Calculated properties

Compound & Space group & Case & Theory & Minimum N-Ta distance [Å] & Distance from N to the nearest ideal Ta lattice site [Å] & Jump length of N [Å] \\
\hline
tantalum metal & No. 229 & interstitial nitrogen diffusion, highest saddle point along the three-dimensional migration path, N with 4 Ta in its first coordination shell & r2SCAN meta-GGA & 2.02 & 1.85 & 1.65 \\